DFT results

atomic N adsorbed on hydroxylated tetragonal SrTiO3(001), SrO-ended, with 3.3 OH that bridge two Sr and 3.3 lattice OH per nm², adsorbate surface density 0.83 × 10¹⁸ m⁻² / r2SCAN+rVV10 (remark: the real surface's reconstruction is left out; the surface is metastable, as it has a lower form; a bond of the surface opens) / shortest bond from adsorbate N to surface Sr: 2.64 Å / shortest bond from adsorbate N to surface Ti: 1.98 Å / shortest bond from adsorbate N to surface O: 1.30 Å